First-principles data

Task: estimate the BLYP result for a neutral vacancy on the fluorine sublattice (2-fold site) in CsF5Pb2 (space group I4/mmm) (32-atom supercell, elemental reference states) (remark: doubtful: it includes the strain energy of another functional's geometry).
Answer: defect formation energy 5.1 eV

Q: What does DFT-LDA give for a neutral Ni-on-Cu antisite in Ni3CuAl4 (space group Pmmm) (32-atom cell, from the pure elements) (remark: doubtful: it includes the strain energy of another functional's geometry)?
A: The defect formation energy is -0.8 eV.

Task: estimate the WC result for neutral interstitial arsenic in Al2As5BGa2 (space group R3m) (40-atom supercell, elemental reference states) (remark: doubtful: it includes the strain energy of another functional's geometry).
Answer: defect formation energy 1.4 eV

Q: What does DFT (PBEsol) give for a neutral Pd-on-Fe antisite in Fe2Pd6Au (space group Fmmm) (27-atom cell, from the pure elements)?
A: The defect formation energy is 0.0 eV.

Q: What does HSE06 hybrid DFT give for a neutral vacancy on the copper sublattice in CuNi3Ti2 (space group P-3m1) (36-atom supercell, elemental reference states) (remark: doubtful: it includes the strain energy of another functional's geometry)?
A: The defect formation energy is 1.9 eV.

Q: What does HSE06 hybrid DFT give for a neutral strontium antisite on the magnesium site in Al8MgSr3 (space group R3m) (48-atom supercell, elemental reference states) (remark: doubtful: it includes the strain energy of another functional's geometry)?
A: The defect formation energy is -1.0 eV.

Q: What does r2SCAN meta-GGA give for a neutral vacancy on the copper sublattice in Al5Cu2 (space group R-3m) (49-atom simulation cell, Al-rich chemical potentials)?
A: The defect formation energy is 0.6 eV.

Task: estimate the HSE06 hybrid DFT result for a neutral niobium antisite on the zirconium site in HfN4Nb2Zr (space group P3m1) (32-atom supercell, elemental reference states) (remark: doubtful: it includes the strain energy of another functional's geometry).
Answer: defect formation energy 1.2 eV

Q: What does r2SCAN meta-GGA give for a neutral vacancy on the sodium sublattice in AgF4Na (space group I4/mcm) (24-atom supercell, elemental reference states)?
A: The defect formation energy is 7.3 eV.

Task: estimate the PET-OMAD-S (machine-learned potential) result for a neutral vacancy on the calcium sublattice (3-fold site) in BCa2N (space group C2/m) (24-atom supercell, elemental reference states).
Answer: defect formation energy 2.2 eV

Task: estimate the r2SCAN meta-GGA result for a neutral Rh vacancy (5-fold site) in YRh2As2 (space group P4/nmm) (30-atom cell, from the pure elements).
Answer: defect formation energy 1.1 eV

Q: What does SevenNet-l3i5 (machine-learned potential) give for neutral interstitial antimony in AsHfSbZr (space group P-3m1) (32-atom supercell, elemental reference states)?
A: The defect formation energy is 2.5 eV.

Q: What does DFT (PBEsol) give for a neutral vacancy on the nitrogen sublattice (site 3 of 4) in AlN2Sc (space group P2/m) (32-atom supercell, elemental reference states)?
A: The defect formation energy is 3.7 eV.

Task: estimate the DFT (PBEsol) result for a neutral vacancy on the germanium sublattice (10-fold site) in Ge5La (space group Immm) (24-atom simulation cell, Ge-rich chemical potentials).
Answer: defect formation energy 0.1 eV

Q: What does r2SCAN meta-GGA give for a neutral vacancy on the zirconium sublattice (site 3 of 8) in C3N5Zr8 (space group Cm) (48-atom supercell, elemental reference states)?
A: The defect formation energy is 5.3 eV.

Task: estimate the r2SCAN meta-GGA result for a neutral vacancy on the molybdenum sublattice in CuHfMoTi (space group P4mm) (32-atom supercell, elemental reference states).
Answer: defect formation energy 2.1 eV